rev-vdW-DF2 run on OH-terminated α-cristobalite SiO₂(101) with 4.9 single Si-OH groups per nm², band of the O-H stretch of OH bonded to Si (one mode per cell) at the reacting site after the step Al-O-H* + HfCl4 → Al-O-HfCl3* + HCl (earlier: AlMe3 monomer binds at O-H and loses Me as CH4, then H2O replaces the grafted group's Me with OH, releasing CH4 (twice)), slab model with a cell area of 1.6 nm² (remark: such values missed their lab check in r2SCAN+rVV10; the product may have lower forms) finished: harmonic wavenumber = 3683 cm-1